Q: What does HSE06 give for the Cᵢ defect in monoclinic hafnium dioxide [P2₁/c] (μ_tot(q = +4) = 0 μB, μ_tot(q = +3) = 1 μB, q = +4 in a metastable atomic configuration) (remark: one charge is never the lowest (negative U); the host also self-traps holes; such energies were too low in their lab check)?
A: The Eem for hole capture at q = +3 (vertical, if radiative) is 0.30 eV and the E_abs for hole photoemission to the valence band from q = +4 (vertical) is 4.55 eV.

Q: What does r2SCAN give for a single H2O inserted into amorphous In-Ga-Zn oxide (4:2:3 cation ratio) as an intact molecule or an OH pair (at a site beside a void where it rests at charge 0 as two hydroxyls, with O bonded to In at 2.19 Å, In at 2.19 Å, Ga at 2.29 Å, and O bonded to In at 2.13 Å, In at 2.16 Å) (remark: a learned potential made the glass; not checked against measurements, and a related check on crystals missed; one site in one model)?
A: The total energy of the two-hydroxyl configuration minus that of the molecular configuration is -0.25 eV.

Q: What does HSE06 on r2SCAN geometries give for an O atom (bonded to 2 Ga and 1 Zn; 2.86 Å from the defect) at an O vacancy holding two H (charge 0; as two H on metals; the missing O was bonded to 3 Ga; nearest metals Ga at 1.6 Å, Ga at 2.2 Å, Ga at 3.1 Å, Zn at 3.2 Å and Ga at 3.3 Å) in amorphous Ga-Zn oxide (Ga:Zn = 2:1) (remark: such values missed their lab check; a learned potential made the glass)?
A: The ¹⁷O quadrupolar coupling constant C_Q is 5.91 MHz.

Task: estimate the transition-state theory on r2SCAN+rVV10 result for the reaction O-H* + Ru(acac)2(CO)2 → O-Ru(acac)(CO)2* + Hacac (Ru(acac)2(CO)2 = bis(acetylacetonato)dicarbonylruthenium) at a full inhibitor layer of (dimethylamino)trimethylsilane (bound by SiMe3(NMe2) + H* → SiC3H9* + C2H7N; 2.8 per nm²), less one molecule per cell, on a-SiO₂ (4.1 OH/nm²) (1.45 nm² periodic slab, gas held at 10 Pa) (remark: not checked against measurements; crowded by its periodic images; from a constrained structure, not a true saddle; one patch of a glass that a learned potential made; the slab has a lower form; the top may be a constrained point on the way into the layer; with estimated vibrations).
Answer: Arrhenius activation energy of the reaction from the adsorbed state at 250 °C 1.46 eV, log10 of the prefactor of the reaction from the adsorbed state in s⁻¹ at 250 °C 11.0 and common logarithm of the forward reaction rate coefficient (per second, from the adsorbed state) at 250 °C -3.1

Task: estimate the r2SCAN+rVV10 result for Hf₀.₅Zr₀.₅O₂:Mg (Pca2₁, 6.25% cation-site substitution, 3.12% of O sites vacant for charge balance) ((001)-oriented film, ε = 0% (biaxial), one Hf₁₅Zr₁₅Mg₂O₆₂ special quasirandom structure, monodomain, x1 along the long cell axis, x3 along P referenced to fluorite) (remark: not checked against measurements).
Answer: piezoelectric tensor element e33 -0.73 C/m², piezoelectric tensor element e31 -0.52 C/m², piezoelectric tensor element e32 -1.13 C/m², piezoelectric tensor element e15 0.06 C/m² and piezoelectric tensor element e24 0.76 C/m²

Q: What does transition-state theory on optB88-vdW//r2SCAN+rVV10 give for MoO2Cl2 adsorbed on a full inhibitor layer of bis(dimethylamino)dimethylsilane (bound by SiMe2(NMe2)2 → SiC6H17N2* + ½ H2; 1.2 per nm²) on bare Pt(111) (1.67 nm² cell) (remark: not checked against measurements; with estimated vibrations)?
A: The Arrhenius desorption activation energy of the intact molecule at 400 °C is 1.31 eV, the base-10 logarithm of the rate constant for desorption of the intact molecule in s⁻¹ at 250 °C is 4.7, the base-10 logarithm of the rate constant for desorption of the intact molecule in s⁻¹ at 400 °C is 7.6 and the base-10 logarithm of the rate constant for desorption of the intact molecule in s⁻¹ at 550 °C is 9.4.

Q: What does r2SCAN give for P trapped at a vacancy of Ni in orthorhombic nickel monosilicide [Pnma] (P with 5 Ni and 3 Si neighbors, one Si leaving its site to form the antisite Si_Ni)?
A: The net Bader charge of phosphorus is -0.62 e and the P Bader volume is 14.8 Å^3.

Task: estimate the ωB97M-V//ωB97X-D3(BJ) result for the gas-phase dissociation CH2Br⁺ → CH2 + Br⁺ (remark: not checked against measurements).
Answer: D(0 K) 6.50 eV

Q: What does transition-state theory on rev-vdW-DF2//r2SCAN+rVV10 give for the reaction MoO2Cl2 → MoO2Cl* + Cl* at a full inhibitor layer of acetylacetone (enol) (bound by Hacac → C5H7O2* + ½ H2; 3.4 per nm²), less one molecule per cell, on bare TiN(100) surface (1.78 nm² periodic slab, gas held at 10 Pa) (remark: not checked against measurements; from a constrained structure, not a true saddle; its electronic state is in doubt; the adsorbed precursor is ionized, so this holds only at about one per cell; the rate leaves out the wait in a deeper state, so may be far too fast; the top may be a constrained point on the way into the layer; with estimated vibrations)?
A: The Arrhenius activation energy of the reaction from the adsorbed state at 400 °C is 0.29 eV and the common logarithm of the forward reaction rate coefficient (per second, from the adsorbed state) at 400 °C is 10.0.

Q: What does r2SCAN give for C_{O}–Cl_{O} in m-zirconium oxide (O site (4 × Zr, 2.15–2.27 Å) + O site (3 × Zr, 2.05–2.16 Å), q = -1)?
A: The Bader effective charge of an individual Zr atom at a distance of 1.8 Å from the defect center is 2.45 e, the Bader effective charge of an individual Zr atom at a distance of 1.9 Å from the defect center is 2.45 e, the Bader effective charge of an individual O atom at a distance of 2.7 Å from the defect center is -1.30 e, the Bader effective charge of an individual O atom at a distance of 2.8 Å from the defect center is -1.35 e, the Bader effective charge of an individual O atom at a distance of 3.0 Å from the defect center is -1.36 e and the average net Bader charge of 2 zirconium atoms at a distance of 3.1 Å from the defect centre is 2.52 e.

Q: What does DD-PBE0 on HSE06 geometries give for the F_{O} defect in cubic yttrium(III) oxide [Ia3̄] (charge 0, spin 1/2, about C1 symmetry, nucleus: Y with 6 O at 2.28 to 2.34 Å, 3.71 Å from the atom with the most spin) (remark: hardly checked against measurements for such a metal; this charge is never the stable one; the orbital term is left out, and may be large; the isotropic part lacks core polarization)?
A: The ⁸⁹Y isotropic hyperfine coupling constant is -26.1 MHz and the anisotropic ⁸⁹Y hyperfine parameter b (A∥ = a + 2b) is -1.44 MHz.

Q: What does HSE06-D3(BJ)//r2SCAN+rVV10 give for the reaction Ni* + Cl* + Hdmae(g) → Ni(dmae)* + HCl(g) (dmae = 2-dimethylaminoethoxide) at a top Ni atom (originally bonded to 5 Cl) on NiCl₂ surface with (101̄4) orientation (cell area 1.44 nm²) (remark: not checked against measurements)?
A: The ΔE_rxn for the ligand-uptake step is -0.53 eV.

Task: estimate the r2SCAN result for an ordered alloy with Be on 1 of 16 Si sites in Si [Fd-3m] (neutral Si15Be cell of symmetry F-43m, in shear on (111) along [11-2], other stresses relaxed).
Answer: shear component of the Cauchy stress at an imposed shear strain of 42% 8.39 GPa

Q: What does r2SCAN give for the O atom (of those within 4 Å) whose 1s level changes most at an O vacancy holding one H (charge +1) in amorphous In-Zn oxide (In:Zn = 1:1) (remark: such values missed their lab check; a learned potential made the glass; some sites include a lasting rearrangement of the glass)?
A: The mean absolute nuclear quadrupole coupling constant C_Q of oxygen-17 across 12 sites is 3.25 MHz, the smallest magnitude of C_Q = e²qQ/h for ¹⁷O among 12 sites is 1.75 MHz, the unsigned ¹⁷O QCC (C_Q), max. over 12 sites is 5.33 MHz, the ¹⁷O NQCC (C_Q) magnitude scatter (1σ, N = 12 sites) is 1.07 MHz, the site-averaged magnitude of C_Q for ¹⁷O coordinated to 2 In and 2 Zn (4 sites) is 3.03 MHz and the site-averaged magnitude of C_Q for ¹⁷O coordinated to 3 In and 1 Zn (4 sites) is 2.86 MHz.

Task: estimate the LC-ωPBE result for a Si dangling bond (backed by two Si and one O) near the interface of Al-doped HfO2/SiO2 on Si(001) (0.5 Å into the Si from interface 1, the upper (001) face of Si against SiO2, total charge 0, reaction: Si• + H2 → Si-H + H) (remark: one path at one site in one model; the same calculation in HSE06 missed its lab check).
Answer: IS energy referenced to the separated reactants, neutral dangling bond and gas-phase H₂ 0.14 eV, apparent activation energy relative to the separated neutral dangling bond and gas-phase H₂ 1.00 eV, ΔEFS vs. DB⁰ + H₂(g) 0.89 eV and reaction energy referenced to isolated reactants, with the products fully separated 0.78 eV

Q: What does HSE06 (relaxed in HSE06) give for the Cl_O defect in a-In-Zn-O (In/Zn = 1/3) (at an O site with original bond lengths of 1.98, 2.03 and 2.04 Å (Zn–O) and 2.06 Å (In–O)) (remark: a learned potential made the glass; not checked against measurements; one site in one model)?
A: The ΔE for filling V_O with ½Cl₂ (q = 0 → +1, EF = E_CBM, negative if favorable) is -1.36 eV and the ΔE for filling V_O with ½Cl₂ (q = +2 → +1, EF = E_CBM, negative if favorable) is -0.78 eV.

Task: estimate the LAK on r2SCAN geometries result for a Zn atom (bonded to 4 O; 3.92 Å from the defect) at an O vacancy (charge +2; the missing O was bonded to 1 In and 2 Ga; nearest metals Ga at 2.1 Å, In at 2.4 Å, Ga at 2.5 Å, Ga at 3.2 Å and Ga at 3.4 Å) in amorphous In-Ga-Zn-O (In:Ga:Zn = 1:2:1) (remark: such values missed their lab check; a learned potential made the glass).
Answer: electric quadrupole interaction constant C_Q(⁶⁷Zn) -25.8 MHz

Q: What does PBEsol give for Gd-doped wurtzite GaN with Gd on 50% of cation sites (no applied stress, one SQS realization with cell contents Ga₂₄Gd₂₄N₄₈) (remark: not checked against measurements)?
A: The a is 3.575 angstrom and the unit-cell dimension along the c axis is 5.281 angstrom.

Task: estimate the r2SCAN+rVV10 + spin-orbit coupling result for C at the S site of monolayer GeS in its puckered, phosphorene-type phase (free-standing) (remark: such values missed their lab check).
Answer: (2-/-) level relative to the valence band maximum 2.27 eV, (2-/-) level's depth below the conduction band minimum -0.31 eV and ε(-1/-2) vs. vacuum -3.07 eV

Task: estimate the PBEsol result for V_O defect in a stack of a-Al₂O₃ sandwiched between Pt(111) electrodes (in the a-Al₂O₃ dielectric, 3.2 Å from the terminating plane of the electrode at interface 1, first shell of 3 Al, density per area 9.9×10¹³ cm⁻²) (remark: one site in one model; the defect moves or rebonds away from this site; includes a wider rearrangement of the stack; not checked against measurements).
Answer: ΔEf at the gate-electrode Fermi level, O₂ molecules as reference 2.66 eV, gettering energy of this site's O into interior interstitial sites of the electrode (negative = favorable) 3.73 eV and energy cost of taking O from this site to the nearer interface (negative = energy gain) 1.69 eV

Q: What does rev-vdW-DF2 give for the dissociation of adsorbed W(CH₃)₂ into adsorbed W(CH₂)(CH₃) and H on W(110) (remark: this method missed its lab check)?
A: The transition-state energy relative to the adsorbed reactant is 0.40 eV.

Task: estimate the HSE06 result for the Taᵢ defect in rhombohedral lead zirconate titanate 50/50 [R3m] (remark: a lower state may be missing; the guest may have taken a host atom's site; an unsure finite-size correction; this method missed its lab check on levels).
Answer: ZPL (h⁺ capture at q = +4) 2.39 eV, dFC (hole capture, initial charge state +4) 0.60 eV, average phonon energy for hole capture in charge state +4 58 meV, lower bound to the Huang-Rhys S factor for hole capture at a centre in charge state +4 10.3, crossing-point barrier for nonradiative multiphonon hole capture by the center in charge state +4 1.33 eV and PL peak position for radiative hole capture by the +4 charge state 1.79 eV

Task: estimate the one-shot HSE06 on r2SCAN+rVV10 orbitals and geometries result for a substrate-free Hf₀.₅Zr₀.₅O₂ film 6 cation layers thick, cut parallel to the (010) plane of the monoclinic P21/c crystal (alternating Hf/Zr planes, optimized in-plane lattice constants, areas from the as-cut cell, no adsorbates) (remark: not checked against measurements; the k-mesh can miss a band edge).
Answer: ionization potential (IP) at the face with the higher vacuum level 9.06 eV, lower of the two faces' vacuum levels minus the valence band edge energy 9.03 eV, E_vac − E_CBM at the surface with the higher vacuum level 3.70 eV, electron affinity (EA) on the lower-vacuum-level side 3.67 eV and calculated band gap (counting any surface states) 5.36 eV

Q: What does r2SCAN give for an O dangling bond (backed by one Si) with added H near the interface of SiO2 on Si(001) (model 3) (5.4 Å into the a-SiO₂ from interface 1) (remark: one site in one model; shallow levels aren't counted; a lower structure may be missing)?
A: The Fermi-level-independent charge state within the band gap of Si is 0.00 e.